Simulation summary

With PBEsol, we obtain for Tm3B5O12 (space group Pmna) a heat of formation of -3.1 eV per atom. With r2SCAN+U, we obtain for TlMoF4 (space group C2/c) a heat of formation of -2.5 eV per atom. Calculations on the La-Zr-Pd compound La<sub>3</sub>ZrPd<sub>12</sub> (space group P4/mmm, #123) with r2SCAN yield a heat of formation of -0.8 eV per atom. Calculations on zirconium aluminum carbide (Zr<sub>3</sub>AlC) (space group Cmcm, #63) with r2SCAN yield a heat of formation of -0.7 eV per atom. Calculations on SeF<sub>4</sub> (space group P2<sub>1</sub>2<sub>1</sub>2<sub>1</sub>, #19) with r2SCAN+D4 yield a heat of formation of -1.8 eV per atom. Calculations on LaPd3S4 (space group Pm-3n) with r2SCAN yield a heat of formation of -1.1 eV per atom. Calculations on Sc<sub>4</sub>Se<sub>3</sub>S<sub>2</sub> (space group C2/m, #12) with r2SCAN+rVV10 yield a heat of formation of -2.1 eV per atom. With r2SCAN, we obtain for scandium gallium telluride (Sc<sub>2</sub>GaTe) (space group P6<sub>3</sub>/mmc, #194) a heat of formation of -0.8 eV per atom. Calculations on HgAl<sub>4</sub>As<sub>4</sub>S (space group R3m, #160) with r2SCAN yield a heat of formation of -0.6 eV per atom. With r2SCAN, we obtain for lithium beryllium phosphide (LiBeP) (space group P4/nmm, #129) a heat of formation of -0.7 eV per atom. Calculations on the Sr-Ga compound Sr<sub>2</sub>Ga<sub>3</sub> (space group Cmcm, #63) with r2SCAN yield a heat of formation of -0.6 eV per atom. Calculations on strontium bismuth oxide (Sr<sub>10</sub>Bi<sub>4</sub>O<sub>3</sub>) (space group I4/mmm, #139) with r2SCAN+rVV10 yield a heat of formation of -1.7 eV per atom.